Calculated properties

At the r²SCAN+rVV10 level, a surface O atom (bonded to 2 Hf, and to B of the adsorbate; 0.2 Å below the adsorbate-free surface's top heavy atom) beside intact adsorbed BF3 on fluorinated monoclinic HfO2(001), with 7.6 bridging F per nm² (coverage 0.95 per nm²) (remark: one of several forms of this termination; the surface is metastable, as it has a lower form) shows a length of the shortest oxygen–hafnium bond of 2.03 Å, a longest O–Hf bond of 2.14 Å and a distance from surface O to the bonded B atom of the adsorbate of 1.47 Å.
At the HISS + one-dimensional multiphonon theory with HSE06 coupling level, Tc on Si's site in diamond cubic Si (Fd-3m) (net spin 1 μB at charge 0 and 0 μB at charge -1) (remark: other routes probably dominate; depends on where the coupling is taken; such values missed their lab check badly, and real capture can be far faster) shows a σn(T = 300 K) for direct multiphonon capture of an electron at a defect of charge 0 of 4.7e-23 cm².
At the r²SCAN ΔSCF on HSE06 geometries level, an N atom (bonded to 4 Ga at 1.89 to 1.96 Å; 3.4 Å from the defect's centre; 1.6 Å into the GaN from the interface at the Ga face (0001) of GaN) at an N vacancy with added F (charge 0; 0.4 Å into the GaN from the interface at the Ga face (0001) of GaN) in a stack of Al₂O₃ on (0001) GaN (remark: atoms' shifts narrowly missed their lab check; one small model of the interface; the glass has partly ordered) shows a N 1s core-level shift relative to the mean binding energy inside defect-free GaN of 0.21 eV.
At the r²SCAN with semicore states level, an O atom (bonded to 4 In at 2.09 to 2.27 Å) in amorphous mixed oxide of indium, gallium and zinc in the atomic proportions 4:1:1 (defect-free quenched configuration #7) (remark: such values missed their lab check; a learned potential made the glass) shows a ¹⁷O quadrupolar coupling constant C_Q of -1.53 MHz.
At the PBEsol on HSE06 geometries level, Tc at the Zn position in wurtzite zinc oxide (charge +2, spin 1/2, about Cs symmetry, nucleus: Zn with 4 O at 1.91 to 2.19 Å, 3.02 Å from the atom with the most spin) (remark: the ground state is unsure) shows an eQV_zz/h (⁶⁷Zn) of 39.6 MHz and a N↑ − N↓ in the atom's Voronoi cell of 0.012 electrons.
According to optB88-vdW//rev-vdW-DF2, the reaction HI* → H* + I* on Ni-terminated δ-Ni2Si(100) (axes b < a < c) precovered with 6.7 I per nm² (lateral cell area: 1.05 nm²) (remark: the same calculation in rev-vdW-DF2 missed its lab check on clean surfaces' barriers; the barrier may be too high, as the path starts above the reactants' lowest state; the saddle is mainly another motion than the bond's breaking) has an activation energy from the adsorbed reactant of 0.36 eV and an Ea of the reverse step, with the products adsorbed apart as the reference of 0.89 eV.
At the r2SCAN meta-GGA level, Ta substituting for Ni (TaNi) in trinickel silicide (Pm3̄m, no. 221) shows a Bader charge on Ta of 1.26 e, an atomic magnetic moment of tantalum of 0 Bohr magnetons, a relaxation volume of 10.2 Å³, a closest Ta-Ni contact of 2.49 Å and a closest Ta-Si contact of 2.64 Å.
At the HSE06 hybrid DFT level, F on O's site in amorphous InGaZnO4 (at an O site originally bonded to Ga at 1.83 Å, Zn at 1.93 Å, Zn at 1.96 Å) (remark: a learned potential made the glass; not checked against measurements; one site in one model; one of its charges may have a lower form; the ion has left its site, so it's more like an interstitial near a neutral vacancy; includes a lasting rearrangement of the glass) shows an Ec − ε(+/−) of -1.01 eV.
According to r2SCAN meta-GGA, an O atom (bonded to 2 In and 2 Zn; 3.86 Å from the defect) at an O vacancy with one H 2.4 Å away (charge -1; as H on metal; the missing O was bonded to 1 In and 2 Zn; the metals nearest to the vacant site are Zn at 1.5 Å, Zn at 1.6 Å, In at 2.4 Å, Zn at 2.8 Å and Zn at 2.9 Å) in amorphous mixed oxide of indium, gallium and zinc in the atomic proportions 5:1:6 (remark: such values missed their lab check; a learned potential made the glass; it may ionize in a larger cell; metals trap two of the electrons, and in HSE06 such forms are almost never as stable as charge +1) has a ¹⁷O quadrupolar coupling constant C_Q of 6.21 MHz and a η (EFG) of 0.11.
According to PBEsol on r²SCAN geometries, the W primary knock-on atom (PKA) in tungsten disulfide (2H stacking, 6 S nearest neighbours, 0 K, 150-atom cell with r2SCAN+rVV10 lattice parameters, initial velocity roughly 3° from [101̄0], at 65° to a bond, line of flight passing 1.4 Å from the W atom 2.8 Å ahead, individual trajectory for a 35.7 eV recoil) (remark: not checked against measurements) has a max. PE over trajectory frames (perfect lattice taken as zero) of 26.72 eV.
According to HSE06-D3(BJ)//r²SCAN+rVV10, the reaction O-Si(SiCl3)Cl2* + H2O → O-Si(SiCl3)Cl(OH)* + HCl (co-reactant's ligand exchange; following O-H* + Si2Cl6 → O-Si(SiCl3)Cl2* + HCl; the grafted Si is bonded to one O and two OH of the surface; SiCl3 = trichlorosilyl) on hydroxylated α-Al2O3(0001), with 15.3 bridging OH per nm² (1.37 nm² cell) (remark: r2SCAN+rVV10 missed its lab check on barriers; the saddle may be that of another motion) has an activation energy from the adsorbed state of 0.51 eV, a saddle-point energy relative to the reactant asymptote of -0.23 eV, an activation energy of the back reaction from an intermediate of 0.53 eV and a maximum rise in energy from any state to a later one on the full reaction and desorption profile of 0.80 eV.
According to r2SCAN meta-GGA, the Si–Mg complex (SiC–MgSi) in 4H-silicon carbide (quasi-cubic (k) C and Si sites, total magnetic moment 1 μ_B for q = +1 and 0 μ_B for q = 0, metastable configuration for q = +1) (remark: one charge is never the lowest (negative U); such barriers missed their lab check, and real ones can be far lower) has a non-radiative hole-capture barrier by Marcus theory, starting from charge state 0 of 0.00 eV.
At the r2SCAN meta-GGA level, Hf on Si's site next to interstitial O in beta-Si3N4 (P63/m) (in its lowest form at each charge) (remark: not checked against measurements) shows a lowest principal elastic dipole moment at charge 0 (positive sign: defect expands the lattice) of 16.5 eV, a middle principal value of the elastic dipole tensor Pij at q = 0 (positive = expands the crystal) of 22.5 eV and a maximum eigenvalue of the elastic dipole tensor Pij for q = 0 (positive = expansive) of 29.2 eV.
At the LAK ΔSCF on r²SCAN geometries level, a Ga atom (with a share of the trapped electrons; neighbours O at 1.84, 1.86 and 1.87 Å; nearest metal In at 2.58 Å; 1.82 Å from the defect) at an O vacancy holding one H (charge -1; as H on metal; the missing O was bonded to 1 In and 2 Ga; nearest metals Ga at 1.8 Å, In at 2.1 Å, Ga at 2.1 Å, Ga at 3.4 Å and Ga at 3.6 Å) in non-crystalline In-Ga oxide of metal composition In:Ga = 1:5 (remark: not checked against measurements; a learned potential made the glass; metals trap two of the electrons, and in HSE06 such forms are almost never as stable as charge +1; without the cell's charged background, about 0.2 eV higher per unit of positive charge) shows a Ga 2p core-level shift (CLS) from the mean Ga binding energy in the pristine film of -1.26 eV.
According to a mean-field microkinetic model on optB88-vdW//rev-vdW-DF2 (worse than guessing on published processes), thermal ALD of ZrAl3 on Al-terminated D023-ZrAl3(110) from Zr(N(CH3)2)4, then Al(CH3)3 (doses: 10 Pa for 2 s then 100 Pa for 10 s, with 5 s purges) (remark: this model missed its lab check; growth from the precursor alone may be false; the model has no sink for the precursor's carbon, so any that stays limits growth; saturation is unsure, as dense layers rebuild the surface; no growth of ZrAl3, with solid ZrC favoured; that may be false, as this functional puts deposition too far uphill) has a net growth per cycle (GPC) of Al at 200 °C of 0.00 atoms/nm² and a net growth per cycle (GPC) of Zr at 200 °C of 0.00 atoms/nm².
According to r2SCAN meta-GGA, the Ta–Ca complex (TaZr–CaZr) in m-zirconia (lowest formation energy configuration for each q) (remark: the supercell may bias an open shell's anisotropy; not checked against measurements) has a lowest eigenvalue of the elastic dipole tensor in charge state -2, with the Fermi level at the VBM (positive for lattice expansion) of 1.8 eV, a middle eigenvalue of the elastic dipole tensor, charge state -2, EF at the valence band maximum (positive for lattice expansion) of 4.0 eV and a P1 in the -2 charge state for EF = Ev (elastic dipole principal values ordered P1 ≥ P2 ≥ P3, positive for dilatation of the crystal) of 12.2 eV.
According to RPBE//rev-vdW-DF2, the reaction Al(EtCp)Cl2* → Al(EtCp)Cl* + Cl* on Al-terminated NiAl(100) (remark: this method puts whole depositions too far uphill; an adsorbate's ring lies on the surface, and has nearly left its metal) has a reaction energy at infinite separation of the adsorbed species of 0.09 eV.
According to optB86b-vdW on r²SCAN geometries, Nb migration by the vacancy mechanism in RhSi (Pnma) (on Rh's site, paired with a vacancy of Rh, axes b < a < c) (remark: not checked against measurements; an upper bound; activation energies built on it missed their lab check) has a migration barrier Em (∥ [010]) of 2.66 eV, an Em (3D), upper bound of 2.92 eV and an E_saddle,max (solute hops) − E_min (solute–vacancy pair) of 1.77 eV.
At the TASK on r²SCAN+rVV10 geometries level, a wurtzite Al₀.₆₇Sc₀.₃₃N(0001) film sandwiched between two W(110) electrodes under short-circuit boundary conditions (8 cation planes thick, ordered alloy with zigzag chains of the rarer cation, bcc W strained to fit the film, abrupt single-domain model, with 1 N added for each outermost cation at its top interface, at the bottom electrode) (remark: the same calculation in r2SCAN+rVV10 missed its lab check; an electrode reconstructed; includes any change in the interface's bonding) shows an electron barrier with polarization pointing away from the electrode minus that with it pointing toward the electrode of -0.36 eV.
At the r²SCAN-D4//ωB97X-D3(BJ) level, the oxidative addition MoI₄(g) + N₂H₄(g) → Mo(NH₂)₂I₄(g) (remark: the same calculation in ωB97M-V missed its lab check on activation energies; a lower saddle may exist) shows a ΔHTS (T = 298 K, triplet, step 1/2, rel. to separated reactants) of -53.0 kJ mol⁻¹.
According to r²SCAN with half a core hole, an O atom (of a hydroxyl; neighbours Ga at 1.89 Å (which has 4 O), Ga at 1.94 Å (4 O); H at 0.968 Å; 0.97 Å from the defect) at interstitial H (charge +1; as a hydroxyl; nearest metals Ga at 2.5 Å, Ga at 2.6 Å, Ga at 3.1 Å, Ga at 3.4 Å and Ga at 3.5 Å) in non-crystalline Ga-Zn oxide of metal composition Ga:Zn = 5:1 (convolved with a 1 eV broadening function, energies calibrated on the observed peak of ZnO) (remark: such values missed their lab check; a learned potential made the glass) has a X-ray absorption onset E_onset at the O K edge (0.25 Mb criterion) of 535.00 eV, an O K-edge XAS centroid (528–548 eV) of 540.27 eV, a location of the 1st of 3 maxima in the O K-edge absorption cross-section of 537.6 eV, an O K-edge absorption peak energy (2nd of 3 peaks) of 539.5 eV and an E_peak (O K-edge absorption, peak 3 of 3) of 543.4 eV.
According to HSE06 ΔSCF, an O atom (bonded to 2 Si at 1.61 to 1.65 Å with an angle of 135°; 2.6 Å from the defect's centre; 0.6 Å into the Si from the Si/SiO2 interface at the channel's upper face) at interstitial O (charge 0; 1.4 Å into the amorphous SiO2 from the Si/SiO2 interface at the channel's upper face) in a stack of HfO2/SiO2 on Si(001) (remark: atoms' shifts narrowly missed their lab check; one small model of the interface; atoms move off their sites; includes this model's interface dipole) has an O 1s binding energy shift with respect to the average peak position within the amorphous SiO₂ on top of the channel without the defect of -1.06 eV.
According to DD-PBE0 on HSE06 geometries, the Si–N complex (SiC–NC) in carbon (Fd3̄m, no. 227) (charge 0, spin 1/2, about Cs symmetry, nucleus: C with 4 C at 1.53 to 1.55 Å, 2.34 Å from the atom with the most spin, mean of 2 alike) has a carbon-13 contact hyperfine coupling of 38.2 MHz, a ¹³C anisotropic hyperfine parameter b (A∥ = a + 2b) of 3.28 MHz and a N↑ − N↓ in the atom's Voronoi cell of 0.031 electrons.
According to ωB97M-V//r²SCAN+rVV10, the reaction Y* + 3 F* + 2 SiI4(g) → Y vacancy + YFI2(g) + 2 SiFI3(g) at a top Y atom (originally bonded to 3 O and 3 F) on fluorinated bixbyite Y2O3(111), with 3.1 F per nm² (1.94 nm² cell) (remark: r2SCAN+rVV10 missed its lab check on which materials etch) has an overall ΔE per removed atom of 7.98 eV.
At the HISS level, interstitial Ga near the interface of amorphous SiO2 on amorphous InGaZnO4 (model 2) (2.3 Å into the amorphous SiO2 from interface 2, bonded to 4 O at charge +3, bonded to 1 O at charge +1, Fermi level at the VBM of amorphous InGaZnO4, against α-Ga) (remark: one site in one model; not converged with the cell's size; its depth differs with its charge; a hybrid's energy for a metal is a doubtful reference; not checked against measurements) shows a defect formation energy E_f for q = +3 of -8.23 eV.
According to r2SCAN meta-GGA, a Ga atom (bonded to 4 O; 2.91 Å from the defect) at an O vacancy (charge +2; the missing O was bonded to 2 Ga and 1 Zn; nearest metals Zn at 2.6 Å, Ga at 2.9 Å, Ga at 3.0 Å, Zn at 3.1 Å and Zn at 3.2 Å) in amorphous In-Ga-Zn oxide (In:Ga:Zn = 1:1:2) (remark: such values missed their lab check; a learned potential made the glass; includes a lasting rearrangement of the glass) has a ⁷¹Ga NMR quadrupolar coupling parameter C_Q of 35.2 MHz and a η (EFG) of 0.43.
At the r2SCAN meta-GGA level, the Y–Sc complex (YHf–ScHf) in ordered Hf₀.₅Zr₀.₅O₂ (Pc, no. 7) (0 charge state, polar o-phase, Hf and Zr ordered on alternate (001) planes) (remark: such values missed their lab check) shows an initial-state O 1s core-level shift (CLS, binding-energy scale) from pristine bulk for one atom in the shell 3.0 Å from the defect center, higher in value of the shell's 2 site classes of -0.15 eV, an initial-state O 1s core-level binding energy shift relative to the pristine crystal for an atom 3.1 Å from the defect center of -0.39 eV, an initial-state O 1s core-level binding energy shift relative to the pristine crystal for an atom 3.3 Å from the defect center of -0.31 eV, an initial-state O 1s core-level binding-energy shift relative to the perfect crystal (single atom 3.4 Å from the defect center, lower value of the 2 inequivalent sites at that distance) of -0.32 eV, an initial-state O 1s core-level shift (CLS, binding-energy scale) from pristine bulk for one atom in the shell 3.4 Å from the defect center, higher in value of the shell's 2 site classes of -0.06 eV and an initial-state O 1s core-level binding energy shift relative to the pristine crystal for an atom 3.8 Å from the defect center of 2.81 eV.
According to PBEsol + harmonic transition-state theory on rescaled r²SCAN geometries and vibrations, N diffusing interstitially in Ta₂AlC (P6₃/mmc, no. 194) (1 bar N₂ atmosphere, fastest transport direction, lying in the (001) plane, ideal dilute solution assumed, compound formation excluded) (remark: not checked against measurements; one saddle of the network is mostly a move of host atoms, with an assumed prefactor; beyond the dilute limit, so only a formal value) has a common logarithm of the permeability coefficient in atoms per metre per second at 100 °C of 3.6, a common logarithm of the permeability coefficient in atoms per metre per second at 400 °C of 9.9 and a common logarithm of the permeability coefficient in atoms per metre per second at 800 °C of 12.9.
At the DFT (PBEsol) level, Pca2₁ ZrO₂ with 6.25% In on cation sites, compensated by vacancies on 1.56% of O sites ((111) thin film, in-plane biaxial strain 0%, one Zr₃₀In₂O₆₃ quasirandom supercell, homogeneous ferroelectric switching with the path passing through the tetragonal polymorph) (remark: not checked against measurements) shows a polarization switching barrier of 29.4 meV per formula unit, a relative energy of the reversed state (initial state = 0, dopants not redistributed) of 1.1 meV per formula unit and a spontaneous polarization Ps (half the switched charge along c) of 50.2 μC/cm2.
According to rev-vdW-DF2//r²SCAN+rVV10, the reaction O-H* + O-InCl2* → (O)2InCl* + HCl (later ligand exchange; following O-H* + InCl3 → O-InCl2* + HCl; the grafted In is bonded to one O and one OH of the surface) on OH-terminated amorphous SiO₂ (4.1 OH nm⁻²) (lateral cell size 1.45 nm²) (remark: not checked against measurements; may be largely strain; one patch of a glass that a learned potential made) has an energy of the separated products relative to the initial state of 1.57 eV, a reaction energy with the products still adsorbed of 1.31 eV and a desorption energy of the gaseous byproduct of 0.26 eV.
According to HSE06 on r²SCAN geometries, an H atom (neighbours Ga at 1.55 Å (which has 3 O); nearest O at 2.75 and 2.77 Å) at an O vacancy holding one H (charge -1; as H on metal; the missing O was bonded to 2 In and 1 Ga; nearest metals In at 1.6 Å, In at 2.1 Å, Ga at 2.4 Å, Zn at 3.6 Å and In at 3.9 Å) in amorphous mixed oxide of indium, gallium and zinc in the atomic proportions 10:1:1 (remark: such values missed their lab check, which had only other elements; a learned potential made the glass; it may ionize in a larger cell; metals trap two of the electrons, and in HSE06 such forms are almost never as stable as charge +1) has a C_Q(²H) of 0.078 MHz and a η (EFG) of 0.02.
At the RPBE on r²SCAN geometries level, Mn on Hf's site in Hf (P63/mmc) (remark: not checked against measurements) shows a solution energy of Mn relative to bulk Mn of 0.50 eV.